Calculated properties

HSE06 hybrid DFT predicts that an O vacancy near the interface of orthorhombic Hf0.5Zr0.5O2(100) on amorphous SiO2 (3.0 Å into the amorphous SiO2 from interface 1, at a site bonded to 2 Si) (remark: one site in one model; a metastable level; this method missed its lab check; includes rebonding) has a vertical level above valence band of orthorhombic Hf0.5Zr0.5O2 (charge +1 to +2) of 0.52 eV, an E_rel (q: +1 → +2, after the vertical transition) of 2.31 eV and a total mass-weighted displacement, +2/+1 of 8.5 amu^½ Å.